First-principles data

| Crystal | System | Functional | Remark | Gain in integrated IR intensity per cell, taken as that of one line of matching height [km/mol] |
|---|---|---|---|---|
| Si(001)-(2×1):H surface (termination intact outside the sites involved) | gain peak (mostly the umbrella of CH3 bonded to Ge) in the infrared difference spectrum (after less before, reacting groups only, field normal to the surface, 20 cm-1 line width) of the step SiH3CH3(g) → SiH3* + CH3* (at neighbouring atoms of two dimers in one row (bare Ge and bare Ge)), 2.4 nm² cell | r2SCAN+rVV10 | not checked against measurements; the product may have lower forms | 1.4 |
| α-cristobalite SiO2(101) with 4.9 single silanols per nm² | gain peak (mostly the antisymmetric deformation of CH3 bonded to Si) in the infrared difference spectrum (after less before, reacting groups only, field normal to the surface, 20 cm-1 line width) of the step O-H* + SiMe3(OMe) → O-SiMe2(OMe)* + CH4, 1.6 nm² cell | r2SCAN+rVV10 | not checked against measurements; the product may have lower forms | 6.0 |
| a-InGaZnO4 with 6.9 surface OH sites per nm² | gain peak (mostly the O-H stretch of OH bonded to Al and In) in the infrared difference spectrum (after less before, reacting groups only, field normal to the surface, 20 cm-1 line width) of the step O-H* + AlMe3 → O-AlMe2* + CH4, 1.2 nm² cell | r2SCAN+rVV10 | not checked against measurements; one small patch, and a learned potential made the glass; the product may have lower forms | 19 |
| hydroxylated α-Al2O3(1-102), with 4.1 terminal OH and 4.1 bridging OH per nm² | gain peak (mostly the O-H stretch of OH bonded to Al and Hf) in the infrared difference spectrum (after less before, reacting groups only, field normal to the surface, 20 cm-1 line width) of the step O-H* + HfCl4 → O-HfCl3* + HCl, 1.2 nm² cell | r2SCAN+rVV10 | not checked against measurements; the product may have lower forms | 7.1 |
| β-Si3N4(0001) with NH2 and NH coverages of 6.0 and 6.0 nm⁻² | gain peak (mostly the symmetric N-H stretch of hydrogen-bonded NH2 bonded to Ru and Si) in the infrared difference spectrum (after less before, reacting groups only, field normal to the surface, 20 cm-1 line width) of the step Ru(dmbd)(CO)3 → Ru(dmbd)(CO)2* + CO (dmbd = 2,3-dimethylbutadiene), 1.5 nm² cell | r2SCAN+rVV10 | not checked against measurements; the product may have lower forms | 11 |